Calculated properties

HSE06 gives the (001) surface of YScN2 (I41/amd) (13.9 Å film) a VBM depth below vacuum of 3.7 eV.
MS-PBEl predicts that the (11-20) surface of Si5C3 (P3m1) (4.8 Å film) has a VBM depth below vacuum of 4.5 eV.
r2SCAN predicts that SnPtO4(110) surface (I41md, tetragonal) (11.6 Å film) has a VBM depth below vacuum of 7.0 eV.
optB88-vdW predicts that a two-dimensional (2D) nanosheet of HfSnPtS6 (P312, trigonal) (4 layers) (remark: doubtful: the cell may not be fully relaxed) has a VBM depth below vacuum of 6.5 eV.
optB88-vdW predicts that Li2O(001) surface (P42/mnm, tetragonal) (10.7 Å film) has a VBM depth below vacuum of 4.8 eV.
PBEsol gives a substitutional P impurity at the Se site (site 1 of 2) in a sheet of ZrSe2I2 (1 in 12) (remark: doubtful) a VBM depth below vacuum of 5.3 eV.
HSE06 predicts that a (100) film of Fr2SnI4 (about 9 Å thick (on the ordered crystal's own axes), with Cl for the outermost I) has a VBM depth below vacuum of 4.8 eV.
r2SCAN predicts that the (110) surface of NaBi3O4Br2 (Amm2) (3.9 Å film) has a VBM depth below vacuum of 5.9 eV.
SCAN+rVV10 predicts that a two-dimensional (2D) nanosheet of ScGeBiTe4 (remark: doubtful) has a VBM depth below vacuum of 6.0 eV.
TASK gives BeZnS2(010) surface (Pmn21, orthorhombic) (14.5 Å film) a VBM depth below vacuum of 6.3 eV.
PBEsol+D3 predicts that Rb4OBr2(100) surface (I4/mmm, tetragonal) (13.5 Å film) has a VBM depth below vacuum of 1.9 eV.
HSE06 gives ilmenite-type ZnSnO3(10-11) surface (17.5 Å film) a VBM depth below vacuum of 7.9 eV.
r2SCAN predicts that Cs3RbK2Sb2(11-20) surface (P3m1, trigonal) (6.1 Å film) has a VBM depth below vacuum of 1.8 eV.
rVV10 gives a two-dimensional (2D) nanosheet of In4Se3S (Pm, monoclinic) (2 layers) (remark: doubtful) a VBM depth below vacuum of 5.7 eV.
SCAN+rVV10 predicts that ZnIn4P4S(11-20) surface (R3m, rhombohedral) (4.1 Å film) has a VBM depth below vacuum of 5.6 eV.
HSE06 gives the (001) surface of GaAlP2 (P21/m) (19.3 Å film) a VBM depth below vacuum of 5.2 eV.